{"compound": "In2Al3BiSb4", "space_group": "R3m", "method": "HSE06+D3", "calculated Eg^dir [eV]": 1.07, "energy above the lowest-energy combination of other phases [meV per atom]": 41}
{"compound": "tetragonal In6Ga", "space_group": "P4/mmm, tetragonal", "method": "r2SCAN", "width of the photon-energy interval showing hyperbolic behaviour [eV]": 0.00, "chroma": 0.0, "CIELAB lightness": 95, "redness (a*)": 0.00, "colour coordinate b*": 0.0, "smallest principal value of ħω_p [eV]": 7.40}
{"compound": "cubic TiSn6O8", "space_group": "F-43m, cubic", "method": "r2SCAN", "mass per unit volume [g/cm3]": 4.87, "energy above the lowest-energy combination of other phases [meV per atom]": 69, "cohesive energy per atom [eV atom⁻¹]": 4.85}
{"compound": "AlSiC2", "space_group": "P-4m2", "method": "r2SCAN", "current spin polarisation (positive for majority spin) [%]": 0.00, "minimum plasma frequency over all directions [eV]": 1.86, "largest principal plasma frequency [eV]": 5.32, "ρλ [10⁻¹⁶ Ω m²]": 14.8, "product of bulk resistivity and mean free path along the most favourable axis [10⁻¹⁶ Ω m²]": 10.7, "ρ × λ (worst-case axis) [10⁻¹⁶ Ω m²]": 60.0}